Cd3ZnS3Te in Cm, (010) surface, 6.2 Å film
functional: GGA-PBEsol
surface energy σ: 0.31 J m⁻²

Au5Ag4 in I4/mmm, no. 139, (100)-oriented surface, 13.0 Å thick
functional: EAM (force field)
surface energy σ: 1.16 J m⁻²

IrPtSn4 in P4/mmm, no. 123, (101)-oriented surface, 14.8 Å thick
functional: r²SCAN
surface energy σ: 0.70 J m⁻²

Y4Ag3Zn in P4/mmm, no. 123, (110)-oriented surface, 7.5 Å thick
functional: r²SCAN
surface energy σ: 1.13 J m⁻²

Mg4La2PtAg in Amm2, no. 38, (010)-oriented surface, 4.4 Å thick
functional: PET-OMat-S (machine-learned potential)
surface energy σ: 0.81 J m⁻²

ScIrO4 in P2_1/c, no. 14, (001)-oriented surface, 10.6 Å thick
functional: r2SCAN+rVV10
surface energy σ: 1.61 J m⁻²

CoCu5Al in R3m, no. 160, (11-20)-oriented surface, 5.1 Å thick
functional: MACE-MPA-0 (machine-learned potential)
surface energy σ: 1.43 J m⁻²

Sc4STe5 in C2/m, (100) surface, 8.4 Å film
functional: HSE
remark: doubtful: it includes the strain energy of another functional's geometry
surface energy σ: 0.20 J m⁻²

AcLaS4 in Cm, no. 8, (010)-oriented surface, 5.2 Å thick
functional: PET-OMat-S (machine-learned potential)
surface energy σ: 0.43 J m⁻²

Ti5Si in Cmmm, no. 65, (100)-oriented surface, 3.9 Å thick
functional: GGA-PBEsol
surface energy σ: 1.82 J m⁻²

Ta4Nb3 in R-3m, no. 166, (0001)-oriented surface, 13.2 Å thick
functional: DFT-LDA
remark: doubtful: it includes the strain energy of another functional's geometry
surface energy σ: 2.87 J m⁻²

TaNi7As2 in I4/mmm, no. 139, (100)-oriented surface, 5.5 Å thick
functional: GGA-PBEsol
surface energy σ: 1.95 J m⁻²